DFT results

α-quartz SiO2 in P3221, Y on Si's site, charge +1, spin 1, about C1 symmetry, nucleus: Y with 7 O at 1.99 to 2.74 Å, part of the defect, 3.24 Å from the atom with the most spin by HSE06 (remark: a lower, rearranged state exists; the isotropic part lacks core polarization) => isotropic ⁸⁹Y hyperfine coupling a 3.13 MHz, axial ⁸⁹Y hyperfine coupling b (A∥ = a + 2b) -0.08 MHz